DFT results

Compound & Space group & Case & Method & Computed smallest direct gap [eV] \\
\hline
cesium hexafluoroiodate(V) (CsIF6) & R-3, No. 148 & (10-10) biaxial strain, ε = -2% & HISS & 5.772 \\